First-principles data

Formula & Symmetry & Case & Theory & Remark & Result \\
\hline
Al(CH3C(O)CHC(O)CH3)I2 adsorbed at the Al/Co-terminated (110) face of CoAl & - & acac: acetylacetonate & detailed balance with unit sticking on r2SCAN+rVV10//rev-vdW-DF2 & the same calculation in rev-vdW-DF2 missed its lab check on binding energies; an adsorbate has partly split; some starts fell apart, so it may be short-lived; the slab's lower magnetic state isn't used & log10 of the desorption rate constant in s⁻¹ (200 °C) -20.9; log10 of the desorption rate constant in s⁻¹ (300 °C) -14.1; log10 of the desorption rate constant in s⁻¹ (400 °C) -9.4 \\
thermally activated (plasma-free) ALD of MoSi$_{2}$ on tetragonal MoSi$_{2}$(112) with Si termination, half-cycles in the order MoOCl$_{4}$, SiH$_{2}$I$_{2}$ & - & doses: 10 Pa for 2 s then 100 Pa for 10 s, with 5 s purges & a mean-field microkinetic model on rev-vdW-DF2 (worse than guessing on published processes) & this model missed its lab check; some by-products' volatility is assumed; saturation is unsure, as dense layers rebuild the surface; no growth of MoSi2, with solid SiO2 favoured; that may be false, as this functional puts deposition too far uphill; a gap in growth may be false, as a full layer can jam in the model & net Mo growth per cycle (400 °C) 0.00 atoms/nm²; net Si growth per cycle (400 °C) 0.00 atoms/nm² \\
the gas-phase reaction HfCpCl3 + Si(OH)(NH2)3 → Hf(OSi(NH2)3)CpCl2 + HCl & - & second reactant: a molecular model of a silanol on nitride; surface modeled: silicon nitride & r2SCAN-D4//ωB97X-D3(BJ) & not checked against measurements & reaction enthalpy at 298 K -4.4 kJ/mol \\
Ga(C$_{2}$H$_{5}$)F$_{2}$···Al(C$_{2}$H$_{5}$)$_{2}$F product complex formed by gas-phase ligand exchange between GaF$_{3}$ and Al(C$_{2}$H$_{5}$)$_{3}$ & - & total electron spin 0 & PBE0-D3(BJ)//ωB97X-D3(BJ) & not checked against measurements & enthalpy at 298 K relative to the separated reactants -318.8 kJ/mol \\
Al(N(CH3)2)Cl2 adsorbed on Al/Ni-terminated NiAl(110) & - & - & optB88-vdW//rev-vdW-DF2 & the same calculation in rev-vdW-DF2 missed its lab check on binding energies & harmonic free energy of adsorption at 10 Pa (200 °C) -0.84 eV; harmonic free energy of adsorption at 10 Pa (300 °C) -0.56 eV; harmonic free energy of adsorption at 10 Pa (400 °C) -0.28 eV \\
Hf$_{0.5}$Zr$_{0.5}$O$_{2}$ in the polar orthorhombic Pca2_1 phase & - & polar-phase (001) in-plane lattice, ε$_{∥}$ = +1%, this phase in its lowest-energy epitaxial orientation, single quasirandom Hf$_{16}$Zr$_{16}$O$_{64}$ supercell & r2SCAN+rVV10 & not checked against measurements & energy relative to the polar Pca21 film -4.6 meV per formula unit \\
fragmentation of an isolated Si$_{2}$H$_{5}$Cl molecule into SiH$_{2}$Cl⁻ and SiH$_{3}$ upon electron attachment & - & parent molecule: chlorodisilane & PBE0-D3(BJ)//ωB97X-D3(BJ) & not checked against measurements & thermochemical threshold energy at 0 K 1.39 eV \\
LiBi & P4/mmm & - & TASK & not checked against measurements & product ρλ of resistivity and mean free path (constant mean free path, along a) 8.32 ×10⁻¹⁶ Ω m²; product ρλ of resistivity and mean free path (constant mean free path, along c) 18.0 ×10⁻¹⁶ Ω m²; product ρλ of resistivity and mean free path (constant mean free path, averaged over directions) 10.1 ×10⁻¹⁶ Ω m² \\
wurtzite CoO(0001) with 5.7 bridging OH per nm² (a model of cobalt's native oxide) & - & reaction MoO2Cl2 → MoO2Cl* + Cl*, 1.40 nm² cell & r2SCAN+rVV10 & this method missed its lab check on barriers; includes a rearrangement of the surface; other bonds change too & activation barrier (from the adsorbed state) 0.61 eV \\
Ru(CO)$_{4}$ adsorbed on the Ru(0001) surface precovered with 7.9 × 10^14 O atoms/cm² & - & lateral cell area: 1.02 nm² & optB88-vdW//rev-vdW-DF2 & the same calculation in rev-vdW-DF2 missed its lab check on clean surfaces; an adsorbed state may be short-lived; it may split as it lands & change in adsorption energy from the clean surface (positive if weaker) 1.27 eV \\
bulk solid phase of MgF$_{2}$ & P42/mnm & etch reaction MgF2(s) + HCl(g) → MgFCl(g) + HF(g) & ωB97M-V//r2SCAN+rVV10 & only r2SCAN+rVV10 has a lab check's verdict & overall reaction energy per atom removed 3.96 eV \\
the reaction Ta(NH3)F5* → TaF5* + NH3* on N-terminated ε-TaN(10-11) & - & - & r2SCAN+rVV10//rev-vdW-DF2 & the same calculation in rev-vdW-DF2 missed its lab check; the barrier may be far too high, as the path may not begin at the reactant's lowest pose & activation barrier from the adsorbed reactant 1.44 eV \\